First-principles data

Compound	Space group	Case	observed	Theory	Remark	Result
monoclinic SnS₂O₈	C2/m	-	-	r²SCAN+rVV10	-	volume 12.7 A^3/atom
MgV2O5	Cmcm	-	-	PBEsol	doubtful	hole eff. mass (directional harmonic avg.) 4.774 m₀
tetragonal Mn-Ni compound Mn₂Ni₃	I4/mmm	-	-	r²SCAN	not the ground state	magnetic moment 1.99 Bohr magnetons per atom
trigonal RbFeO₆I	P312	P = 5 GPa	-	r²SCAN	-	largest single-site spin moment (m_max) 1.790 μB
rhombohedral CdScPS	R3m	-	-	PBEsol	-	bulk elastic modulus 63 GPa
monoclinic C₂N₂Se₄	P2₁/c	-	-	HSE06+D3(BJ)	doubtful: it includes the strain energy of another functional's geometry	formation energy per atom 0.48 eV per atom
C12H7NO3	P-1	-	-	HSE06+D3	-	a-axis length 6.823 Å; unit-cell parameter b 7.121 Å; c lattice constant 10.46 Å; theoretical density 1.541 g/cm3; average nearest-neighbour interatomic distance 1.178 Å; minimum first-shell coordination distance d_min of C 1.079 Å
Li2HgGeS3Se	Cm	-	-	SevenNet-0 (machine-learned potential)	-	volume 22.8 A^3/atom
hexagonal MnB₂ (manganese diboride)	P6/mmm	uniaxial strain ε = -1.2% along [0001]	unstrained MnB2 (AlB2 type, P6/mmm): saturation moment per atom = 0.0833 μB (bulk magnetic measurements)	r²SCAN	-	magnetic moment 0.00 Bohr magnetons per atom
orthorhombic Cu-Ag compound CuAg₅	Cmmm	-1.5% (001) biaxial strain	-	SevenNet-l3i5 (machine-learned potential)	-	volume 17.0 A^3/atom
trigonal Hg₃Mg₃SSe₅	P3m1	-	-	HSEsol	-	theoretical minimum vertical band gap 0.739 eV
rhombohedral AcCuF₆ (actinium copper fluoride)	R3̄m	-	-	HSE06	not the ground state	magnetic moment 0.25 Bohr magnetons per atom